Simulation summary

## RbNaSe (P63/mmc)
r2SCAN+rVV10 results
density ρ: 3.37 g cm⁻³
cohesive energy per atom: 2.81 eV atom⁻¹

## TcO2 (P42/mnm)
r2SCAN results
volume per atom: 11 Å³/atom

## Ti2O2N (P-3m1)
r2SCAN+rVV10 results
remark: the magnetic order is undecided
magnetic moment per atom: 0.1 μB/atom

## SrLaFeTiO6 (F-43m, no. 216)
r2SCAN+U results
density ρ: 5.87 g cm⁻³
energy relative to competing phases: 43 meV per atom

## TlAuTe (P2_13, no. 198)
PBEsol results
ΔEf: -0.1 eV atom⁻¹

## Ac2NiMnO6 (R-3, no. 148), transition: Curie
r2SCAN+U fit to orders, mean field results
mean-field Curie temperature from energy mapping: 496 K

## chromium(III) fluoride (P6_322, no. 182)
r2SCAN+U results
volume per atom: 11 Å³/atom

## Ir3SbS4 (C2, no. 5)
r2SCAN+rVV10 results
magnetic moment per atom: 0.0 μB/atom

## chromium vanadate (I4_1md, no. 109)
r2SCAN+U+rVV10 results
ΔEf: -2.3 eV atom⁻¹

## TlAuSe2 (P4/mbm, no. 127)
HSE06 results
computed band gap: 0.4 eV

## Lu3CN (C2/m, no. 12)
HSE06 results
density ρ: 10.37 g cm⁻³
energy relative to competing phases: 36 meV per atom

## BaMg2MnS4 (I-42m, no. 121)
r2SCAN results
density ρ: 3.20 g cm⁻³
energy relative to competing phases: 140 meV per atom
cohesive energy per atom: 4.17 eV atom⁻¹